Compound & Space group & Theory & Bulk modulus B_0 [GPa] \\
\hline
tetragonal Co6AlGe & P4/mmm & DFT-r2SCAN & 196 \\